DFT results

CCr2NNbRu (Pm) by GGA-PBEsol → average DOS within approximately ±0.4 eV of the Fermi level 0.697 states/eV per atom
LiYZn6P5 (I4mm), at 1.5 GPa by PBE+D3(BJ) → average DOS within approximately ±0.4 eV of the Fermi level 0.248 states/eV per atom
TaWS2Se2 (P3m1), +1% biaxial strain in the (0001) plane by PBE+D3(BJ) → average DOS within approximately ±0.4 eV of the Fermi level 0.339 states/eV per atom, E(ε) − E(0) 2.769 meV per atom, avg. in-plane stress (+ = tension) 2.384 GPa
Cr2NiSe4 (Fd-3m) by GGA-PBE (remark: doubtful) → average DOS within approximately ±0.4 eV of the Fermi level 0.551 states/eV per atom, spin polarisation in the vicinity of the Fermi level 56.71 %, highest spin moment of any atom 2.780 μB
RuFe2Pt (P4/mmm), +1% biaxial strain in the (001) plane, other dimensions held by GGA-PBEsol → average DOS within approximately ±0.4 eV of the Fermi level 1.006 states/eV per atom, highest spin moment of any atom 2.582 μB, E(ε) − E(0) 3.080 meV per atom, avg. in-plane stress (+ = tension) 4.332 GPa
AgAuSb (P4/nmm) by GGA-PBE → average DOS within approximately ±0.4 eV of the Fermi level 0.358 states/eV per atom
As2Cu2O7 (C2), (100) biaxial strain, ε = +2% by GGA-PBE (remark: not the ground state) → average DOS within approximately ±0.4 eV of the Fermi level 0.169 states/eV per atom, spin polarisation in the vicinity of the Fermi level 1.49 %, highest spin moment of any atom 0.576 μB, avg. in-plane stress (+ = tension) 2.283 GPa
S4Se4TaW3 (P3m1), -1.5% strain along [1-100], no Poisson relaxation by GFN1-xTB (tight binding) → average DOS within approximately ±0.4 eV of the Fermi level 0.262 states/eV per atom, E(ε) − E(0) 2.297 meV per atom, uniaxial stress σ (positive in tension) -2.805 GPa
C3HfN3Ti5 (Cm) by rSCAN → average DOS within approximately ±0.4 eV of the Fermi level 0.298 states/eV per atom
Ge2PbSi (Ima2), Ima2 ordering by GGA-PBE → average DOS within approximately ±0.4 eV of the Fermi level 0.138 states/eV per atom
HfO4V (Pmc2_1) by DFT-LDA → average DOS within approximately ±0.4 eV of the Fermi level 0.298 states/eV per atom, highest spin moment of any atom 0.798 μB
Ti3Ta5C4 (P3m1), -3% biaxial strain in the (0001) plane by GGA-PBEsol → average DOS within approximately ±0.4 eV of the Fermi level 0.609 states/eV per atom
thiospinel Co2NiS4 by optB86b-vdW → average DOS within approximately ±0.4 eV of the Fermi level 0.522 states/eV per atom
Ta7WC6Si2 (Cm) by DFT-LDA → average DOS within approximately ±0.4 eV of the Fermi level 0.383 states/eV per atom
HfN2Zr (P4/nmm), under biaxial strain of -3.6% in the (110) plane, other dimensions fixed by GGA-PBEsol (remark: doubtful) → average DOS within approximately ±0.4 eV of the Fermi level 0.281 states/eV per atom
CMoNNb (Pmm2) by GGA-PBE → average DOS within approximately ±0.4 eV of the Fermi level 0.366 states/eV per atom, ΔE relative to the P3m1 ordered structure (25% unlike pairs) 9.180 meV per atom
Ti2C (Fd-3m), -2% biaxial strain in the (001) plane by GGA-PBE → average DOS within approximately ±0.4 eV of the Fermi level 0.555 states/eV per atom, E(ε) − E(0) 6.896 meV per atom, avg. in-plane stress (+ = tension) -4.100 GPa
MoP2 (P6_3/mmc) by GGA-PBEsol → average DOS within approximately ±0.4 eV of the Fermi level 0.743 states/eV per atom
HfN6Zr5 (Pmmm) by revPBE → average DOS within approximately ±0.4 eV of the Fermi level 0.303 states/eV per atom
Ba2GeSi3 (C222) by GGA-PBEsol → average DOS within approximately ±0.4 eV of the Fermi level 0.334 states/eV per atom, ΔE relative to the Imm2 configuration -1.863 meV per atom
GeSi3W2 (P2/m), +2.25% [001]/[010] shear strain by r2SCAN meta-GGA → average DOS within approximately ±0.4 eV of the Fermi level 0.127 states/eV per atom, E(ε) − E(0) 3.743 meV per atom, τ_shear 3.804 GPa
BiMnO2S (Fmm2) by rev-vdW-DF2 → average DOS within approximately ±0.4 eV of the Fermi level 0.291 states/eV per atom, highest spin moment of any atom 2.936 μB
HgBa2Ca2Mn3O8 (P4/mmm) by GGA-PBEsol → average DOS within approximately ±0.4 eV of the Fermi level 0.292 states/eV per atom, spin polarisation in the vicinity of the Fermi level 28.44 %, highest spin moment of any atom 3.209 μB
MoNb2Ru9 (P4/mmm), pressurized to 2 GPa by WC → average DOS within approximately ±0.4 eV of the Fermi level 1.030 states/eV per atom